Zn3Au2Ni3 (space group P-4m2, no. 115) (-1.5% [001] uniaxial strain) was studied in CHGNet 0.3.0 (machine-learned potential), where its energy relative to the unstrained structure equals 0.411 meV per atom and its applied uniaxial stress (σ > 0 for tension) equals -0.635 GPa. Within CHGNet 0.3.0 (machine-learned potential), TiSi3NbC5 (space group P3m1, no. 156) (ε = +1% along [0001], all other strain components zero) is found to have an energy relative to the unstrained structure of 0.789 meV per atom and an applied uniaxial stress (σ > 0 for tension) of 2.236 GPa. Within PBEsol, Zr2NiS4 (space group Cm) (-4.5% uniaxial strain along [010]) is found to have an energy relative to the unstrained structure of 19.09 meV per atom and an applied uniaxial stress (σ > 0 for tension) of -7.314 GPa. Within MACE-MPA-0 (machine-learned potential), Ge2Si7C (space group Imm2, no. 44) (sheared by +1.5% between the [010] and [100] axes) is found to have an energy relative to the unstrained structure of 0.371 meV per atom and a shear stress σs of 0.424 GPa. Within MEAM (force field), Pt3Co (space group Pm-3m, no. 221) (+0.5% [001] uniaxial strain) is found to have an energy relative to the unstrained structure of 0.161 meV per atom and an applied uniaxial stress (σ > 0 for tension) of 0.726 GPa. Bi3SbSeTe5 (space group R3m, no. 160) (biaxial ε∥ = +3%, (0001) plane) was studied in PET-OMat-S+D3(BJ) (machine-learned potential), where its energy relative to the unstrained structure equals 8.663 meV per atom and its average in-plane stress (tensile positive) equals 1.406 GPa. Within PET-MAD-S 1.6 (machine-learned potential), Ru2PtNiBa2Ge4 (space group P-4m2, no. 115) (biaxial ε∥ = +2.25%, (001) plane) is found to have an energy relative to the unstrained structure of 7.351 meV per atom and an average in-plane stress (tensile positive) of 2.347 GPa. Within r²SCAN, Ti4Pb2O9F2 (space group C2/m, no. 12) (+2% biaxial (010) strain at constant perpendicular cell length) is found to have an energy relative to the unstrained structure of 7.055 meV per atom and an average in-plane stress (tensile positive) of 4.862 GPa. double perovskite YbNaCs2Cl6 (+2.4% biaxial (001) strain at constant perpendicular cell length) was studied in PBEsol (remark: 4f levels left out), where its energy relative to the unstrained structure equals 4.495 meV per atom and its average in-plane stress (tensile positive) equals 1.068 GPa. Within PBEsol, CuCsBr3 (space group I4/mmm, no. 139) (ε = +2.4% along [001], all other strain components zero) is found to have an energy relative to the unstrained structure of 1.174 meV per atom and an applied uniaxial stress (σ > 0 for tension) of 0.588 GPa. Within PBEsol, CdPrCsSe3 (space group Cmcm, no. 63) (biaxial ε∥ = -2%, (001) plane) (remark: doubtful) is found to have an energy relative to the unstrained structure of 4.391 meV per atom. Within MACE-MPA-0 (machine-learned potential), B5PAs3Sb (space group R3m, no. 160) (biaxial ε∥ = +1%, (10-10) plane) is found to have an energy relative to the unstrained structure of 2.525 meV per atom and an average in-plane stress (tensile positive) of 2.788 GPa. Zr5Al3 (space group I4/mcm) (-0.75% uniaxial strain along [001]) was studied in EAM (force field), where its energy relative to the unstrained structure equals 0.427 meV per atom and its applied uniaxial stress (σ > 0 for tension) equals -0.846 GPa. Within SevenNet-0 (machine-learned potential), Al7Ni3Pt2Co2 (space group P4/mmm, no. 123) (biaxial ε∥ = -1%, (001) plane) is found to have an energy relative to the unstrained structure of 0.675 meV per atom and an average in-plane stress (tensile positive) of -0.867 GPa. Cu3TlSe2 (space group C2/m, no. 12) (biaxial ε∥ = +3%, (001) plane) was studied in PBEsol, where its energy relative to the unstrained structure equals 6.645 meV per atom and its average in-plane stress (tensile positive) equals 1.822 GPa. Cs4Au2AsP (space group Amm2) (-0.8% uniaxial strain along [100]) was studied in PET-OMAD-S (machine-learned potential), where its energy relative to the unstrained structure equals 0.106 meV per atom and its applied uniaxial stress (σ > 0 for tension) equals -0.124 GPa. Cu4Pt3 (space group R3m, no. 160) (biaxial ε∥ = -1.5%, (10-10) plane) was studied in EAM (force field), where its energy relative to the unstrained structure equals 3.994 meV per atom and its average in-plane stress (tensile positive) equals -3.343 GPa. ilmenite-type VCuO3 (space group R-3, no. 148) (+4.5% [0001] uniaxial strain) was studied in r²SCAN (remark: doubtful), where its energy relative to the unstrained structure equals 9.410 meV per atom. Within PET-MAD-S 1.6 (machine-learned potential), Sr2IrPtGa4 (space group Amm2) (+1.5% biaxial strain in the (001) plane, other dimensions held) is found to have an energy relative to the unstrained structure of 5.202 meV per atom and an average in-plane stress (tensile positive) of 2.504 GPa. CdMgRb2F6 (space group Fm-3m, no. 225) (biaxial ε∥ = -1%, (001) plane) was studied in SevenNet-l3i5+D3(BJ) (machine-learned potential), where its energy relative to the unstrained structure equals 1.345 meV per atom and its average in-plane stress (tensile positive) equals -1.419 GPa. rhombohedral SnCdO3 (+2% [11-20] uniaxial strain) was studied in r²SCAN, where its energy relative to the unstrained structure equals 2.916 meV per atom and its applied uniaxial stress (σ > 0 for tension) equals 3.647 GPa. Within SevenNet-0 (machine-learned potential), Ir7Ni3 (space group C2/m) (+0.75% biaxial strain in the (001) plane) is found to have an energy relative to the unstrained structure of 1.744 meV per atom and an average in-plane stress (tensile positive) of 2.744 GPa. In12C2P3N (space group P1, no. 1) (biaxial ε∥ = -1.2%, (001) plane) was studied in MACE-MPA-0 (machine-learned potential), where its energy relative to the unstrained structure equals 1.039 meV per atom and its average in-plane stress (tensile positive) equals -0.652 GPa. Within PBEsol, AgBa2SbO6 (space group I4/m, no. 87) (ε = +2.4% along [001], all other strain components zero) is found to have an energy relative to the unstrained structure of 2.967 meV per atom and an applied uniaxial stress (σ > 0 for tension) of 2.680 GPa. Within MACE-MPA-0 (machine-learned potential), Ti4TaAl5 (space group P4/mmm) (-0.8% biaxial strain in the (001) plane) is found to have an energy relative to the unstrained structure of 1.244 meV per atom and an average in-plane stress (tensile positive) of -1.552 GPa. cubic SnSrO3 (+3% biaxial (111) strain at constant perpendicular cell length) was studied in BLYP+D3(BJ), where its energy relative to the unstrained structure equals 23.69 meV per atom and its average in-plane stress (tensile positive) equals 8.348 GPa. hexagonal Fe3Ge (-3.6% biaxial (0001) strain at constant perpendicular cell length) was studied in PBEsol (remark: doubtful), where its energy relative to the unstrained structure equals 49.16 meV per atom. Within PET-OMat-S (machine-learned potential), Co2Se3 (space group P2_1/m, no. 11) (-0.5% [001] uniaxial strain) is found to have an energy relative to the unstrained structure of 0.089 meV per atom and an applied uniaxial stress (σ > 0 for tension) of -0.320 GPa. Within GFN1-xTB (tight binding), Nb7Ni (space group R-3m) (+1% uniaxial strain along [11-20]) is found to have an energy relative to the unstrained structure of 0.578 meV per atom and an applied uniaxial stress (σ > 0 for tension) of 0.794 GPa. In3S4 (space group Cmmm, no. 65) (ε = -3% along [010], all other strain components zero) was studied in PBEsol (remark: doubtful), where its energy relative to the unstrained structure equals 8.419 meV per atom. Al4RuRh2 (space group R3m, no. 160) (+2% biaxial (0001) strain at constant perpendicular cell length) was studied in r²SCAN+rVV10, where its energy relative to the unstrained structure equals 12.64 meV per atom and its average in-plane stress (tensile positive) equals 6.672 GPa. Ti2Al2O7 (space group C2/c, no. 15) (+0.75% [001] uniaxial strain) was studied in PBEsol, where its energy relative to the unstrained structure equals 0.244 meV per atom and its applied uniaxial stress (σ > 0 for tension) equals 1.016 GPa.